When the (001) surface of YSc2O4 (Cmmm) is calculated with r²SCAN+rVV10, the E_vac − E_F is 3.00 eV. When D019 Co₃Pt is calculated with r2SCAN, the particle elongation (Gibbs–Wulff construction) is 1.023, the Wulff shape flatness is 1, the proportion of the equilibrium particle surface occupied by the dominant facet type is 40 %, the weighted surface energy of the Wulff shape is 2.23 J/m2, the E_f of a 5 nm nanoparticle is 0.093 eV/atom and the degree of sphericity of the equilibrium crystal habit is 0.95. When rhombohedral K₂Sn₂O₃ is calculated with DD-RSH-CAM with spin-orbit coupling, the calculated energy gap is 2.21 eV. When tetragonal Ti₄OsBi₂ (I4/mcm, no. 140) is calculated with r2SCAN, the maximum on-site magnetic moment is 0.57 μB, the magnetization is 0.00 T and the lowest energy among non-FM spin configurations, referenced to FM is -12 meV per magnetic atom.